First-principles data

| Formula | Symmetry | System | Functional | Remark | Result |
|---|---|---|---|---|---|
| clean molybdenum (110) surface | - | reaction Mo(NtBu)2(NMe2)2 → Mo(NtBu)(NMe2)2* + NtBu* (Mo(NtBu)2(NMe2)2 = bis(tert-butylimido)bis(dimethylamido)molybdenum) at a full inhibitor layer of (dimethylamino)trimethylsilane (bound by SiMe3(NMe2) → SiC5H14N* + ½ H2; 2.0 per nm²), 1.54 nm² cell, gas at 10 Pa | transition-state theory on r²SCAN+rVV10 | not checked against measurements; from a constrained structure, not a true saddle; its electronic state is in doubt; the final products' energy is unknown; the inhibitors move aside, over an unknown barrier; with estimated vibrations | log10 of the net rate per site in s⁻¹, ignoring competing reactions (150 °C) -44.7; log10 of the net rate per site in s⁻¹, ignoring competing reactions (250 °C) -37.4; log10 of the net rate per site in s⁻¹, ignoring competing reactions (350 °C) -32.4 |
| reaction Ta(N(CH3)2)5(NH3)* → Ta(N(CH3)2)5* + NH3* on N-terminated ε-TaN(10-11) | - | - | rev-vdW-DF2 | this method missed its lab check | activation barrier from the adsorbed reactant 0.06 eV |
| free-standing (100) slab of antipolar orthorhombic (Pbca) Hf0.5Zr0.5O2 with 6 cation layers | - | indexed on a 10.0 × 5.2 × 5.1 Å cell, Hf and Zr in alternate planes, with 1 × (O replaced by NH) on each face per 27 Å² cell | r²SCAN+rVV10 | not checked against measurements | surface stress along the cell's 5.06 Å edge (positive if tensile) 2.83 N/m; surface stress perpendicular to the cell's 5.06 Å edge (positive if tensile) 3.75 N/m; magnitude of the shear surface stress along the cell's 5.06 Å edge 0.01 N/m |
| In_4 cluster adsorbed on Cu(100) | - | lowest heaped or upright form | r²SCAN+rVV10 | - | shortest In-In distance within the cluster 2.97 Å; shortest distance to a surface Cu atom 2.50 Å; net Bader charge on the cluster 0.72 e; net Hirshfeld spin moment on the cluster 0.0 μB; adhesion energy against the free cluster frozen in this shape (positive if bound) 7.10 eV |
| HCl/Si(100) adsorption system, bare p(2×2) substrate with buckled dimers | - | coverage 0.85 per nm², intact | r²SCAN+rVV10 | at best metastable, as a reacted form is lower in r2SCAN+rVV10 | shortest bond from adsorbate Cl to surface Si 2.74 Å; largest change in Cl-H bond length on adsorption 0.043 Å |
| HfF4 (bulk) | C2/c | etch reaction HfF4(s) + 3 Hhfac(g) → HfF(hfac)3(g) + 3 HF(g) | HSE06-D3(BJ)//r²SCAN+rVV10 | only r2SCAN+rVV10 has a lab check's verdict | overall reaction energy per atom removed 1.92 eV |
| wurtzite GaN co-doped with Zn (8.33% of cation sites) and Ge (8.33% of cation sites) | - | stress-free, one quasi-random Ga40Zn4Ge4N48 cell | HSE | not checked against measurements | lattice constant a 3.187 Å; lattice constant c 5.185 Å |
| an isolated pair of neutral Ca and Ru atoms | - | lowest electronic state found, the interaction energy over the bare nuclei's repulsion | scalar-relativistic r²SCAN | not checked against measurements | screening function (0.25 Å apart) 0.182; screening function (0.3 Å apart) 0.145; screening function (0.35 Å apart) 0.115; screening function (0.4 Å apart) 0.0916; screening function (0.45 Å apart) 0.0741; screening function (0.5 Å apart) 0.0607 |
| a-Ta2O5 (4.7 OH/nm²) | - | reaction C4H10O3P* + H2 → BuPO3H2 + H* at a full inhibitor layer of butylphosphonic acid (bound by BuPO3H2 + OH* → PC4H10O3* + H2O; 4.7 per nm²), 1.27 nm² cell, gas at 10 Pa | transition-state theory on rev-vdW-DF2//r²SCAN+rVV10 | r2SCAN+rVV10 missed its lab check on layers' densities and losses; one patch of a glass that a learned potential made; the loss may only thin the layer; the reference surface relaxed to a lower form; the slab has a lower form | log10 of the net rate per site in s⁻¹, ignoring competing reactions (150 °C) -18.6; log10 of the net rate per site in s⁻¹, ignoring competing reactions (250 °C) -13.0; log10 of the net rate per site in s⁻¹, ignoring competing reactions (350 °C) -9.1; log10 of the net rate per site in s⁻¹, ignoring competing reactions (450 °C) -6.4 |
| the reaction C2* → 2 C* on Al-terminated RuAl(100) | - | - | harmonic transition-state theory on RPBE//rev-vdW-DF2 | - | log10 of the forward rate constant in s⁻¹ (200 °C) -13.6; log10 of the forward rate constant in s⁻¹ (300 °C) -9.0; log10 of the forward rate constant in s⁻¹ (400 °C) -5.8; log10 of the backward rate constant in s⁻¹ (300 °C, per site at unit coverages) -0.6 |
| amorphous In-Zn oxide (In:Zn = 1:1) | - | O atom (neighbours Zn at 1.98 Å (which has 4 O), Zn at 2.00 Å (4 O), Zn at 2.06 Å (4 O), In at 2.17 Å (5 O); 2.73 Å from the defect) at an O vacancy (charge 0; the missing O was bonded to 3 In; nearest metals In at 1.8 Å, In at 1.9 Å, In at 2.7 Å, Zn at 3.0 Å and Zn at 3.3 Å) | r²SCAN | not checked against measurements; a learned potential made the glass; with the core hole its sign may differ | initial-state O 1s binding-energy shift (relative to its element's mean in the defect-free film) 0.22 eV; initial-state O 1s binding-energy shift (relative to the same atom without the defect) 0.25 eV |
| conversion of the ring substituent C(CH)(CH3) to C(C)(CH3) in adsorbed cyclo[C(C(CH)(CH3))CHCHC(CH2)CHCH] by O*, with formation of OH*, on Ru(10-11) | - | - | harmonic transition-state theory on r²SCAN+rVV10//rev-vdW-DF2 | the same calculation in rev-vdW-DF2 missed its lab check on barriers | log10 of the forward rate constant in s⁻¹ (200 °C, per site at unit coverages) -1.1; log10 of the forward rate constant in s⁻¹ (300 °C, per site at unit coverages) 1.4; log10 of the forward rate constant in s⁻¹ (400 °C, per site at unit coverages) 3.2; log10 of the backward rate constant in s⁻¹ (300 °C, per site at unit coverages) 3.2 |
| gas-phase reaction e + HfCl2Br → HfCl2 + Br⁺ + 2e | - | - | PBE0-D3(BJ)//ωB97X-D3(BJ) | not checked against measurements | thermochemical threshold energy at 0 K 16.32 eV |
| gaseous HfO(OH)⁻ | - | singlet, anion of: hydroxooxohafnium | ωB97X-D3(BJ) | - | shortest Hf-O distance (center to ligand) 1.781 Å; longest Hf-O distance (center to ligand) 1.999 Å; O-Hf-O angle 112 degrees |
| Pt(MeCp)Me3 adsorbed on β-Si3N4(0001) with 6.0 OH and 6.0 NH per nm² | - | coverage 0.67 per nm², intact | r²SCAN+rVV10 | the surface is metastable, as it has a lower form | shortest nonbonded distance from adsorbate Pt to surface H 2.48 Å; largest change in Pt-C bond length on adsorption -0.020 Å |
| 2H-molybdenum disulphide | P63/mmc | Mg interstitial defect (Mg_i) | DD-RSH-CAM | a further charge may be stable; a lower state may be missing; this method missed its lab check | highest stable charge 2 e; lowest stable charge 0.00 e |
| a-In–Ga–Zn–O with cation ratio In:Ga:Zn = 1:1:2 | - | O atom (bonded to 1 In, 1 Ga and 1 Zn; 3.83 Å from the defect) at interstitial H (charge -1; as H on metal; nearest metals In at 1.8 Å, In at 2.0 Å, In at 2.9 Å, Zn at 3.0 Å and Zn at 3.0 Å) | LAK on r²SCAN geometries | such values missed their lab check; a learned potential made the glass; usually not the lowest form at this charge; includes a lasting rearrangement of the glass | quadrupole coupling C_Q of ¹⁷O 4.95 MHz |
| Ruddlesden–Popper Sr3Zr2O7 | Cmc21 | - | DFT-LDA | not checked against measurements | static dielectric constant (at 0 K) 26 |
| surface reaction cyclo[C(CH2CH3)(O)CHCHCHCH](ads) → EtCp(ads) + O(ads) on Rh(211) | - | - | harmonic transition-state theory on RPBE//rev-vdW-DF2 | - | log10 of the forward rate constant in s⁻¹ (200 °C) 6.2; log10 of the forward rate constant in s⁻¹ (300 °C) 7.4; log10 of the forward rate constant in s⁻¹ (400 °C) 8.2; log10 of the backward rate constant in s⁻¹ (300 °C, per site at unit coverages) -3.3 |
| Y-Nb co-doped m-HfO2 (P21/c), 6.25 cat% Y and 6.25 cat% Nb | - | stress-free, one quasi-random Hf28Y2Nb2O64 cell | HSE | not checked against measurements | computed band gap (counting any defect levels) 4.6 eV |
| non-crystalline In-Ga oxide of metal composition In:Ga = 1:5 | - | O atom (bonded to 3 Ga; 2.18 Å from the defect) at an O vacancy holding two H (charge 0; as two H on metals; the missing O was bonded to 3 Ga; nearest metals Ga at 2.0 Å, Ga at 2.0 Å, Ga at 2.5 Å, Ga at 3.2 Å and Ga at 3.6 Å) | HSE06 on r²SCAN geometries | such values missed their lab check; a learned potential made the glass | quadrupole coupling C_Q of ¹⁷O 7.82 MHz |
| hexagonal pentatitanium trisilicide | P63/mcm | 0.2 at.% excess Si | RPBE + dilute-defect thermodynamics | the same calculation in r2SCAN missed its lab check on diffusion in compounds; a lower path may exist | effective activation energy at 300 °C of diffusion by the Si vacancy, formation plus migration (in the basal plane) 7.31 eV; effective activation energy at 300 °C of diffusion by the Si antisite-vacancy pair, formation plus migration (in the basal plane) 5.12 eV; effective activation energy at 300 °C of diffusion by the Ti antisite-vacancy pair, formation plus migration (in the basal plane) 10.17 eV; effective activation energy at 300 °C of diffusion by the Si interstitial, formation plus migration (in the basal plane) 4.33 eV; effective activation energy at 300 °C of diffusion by the Ti interstitial, formation plus migration (in the basal plane) 6.00 eV |
| NMe3 adsorbed on bare TiN(100) | - | coverage 0.86 per nm², intact | rev-vdW-DF2 | - | shortest bond from adsorbate N to surface Ti 2.48 Å |
| Σ3 (771)/(113) asymmetric tilt boundary with a [1-10] tilt axis in diamond-structured C | - | - | r²SCAN | not checked against measurements; a lower structure may exist; may depend on the cell's size | grain boundary energy 2.228 J/m²; excess volume per area 0.16 Å |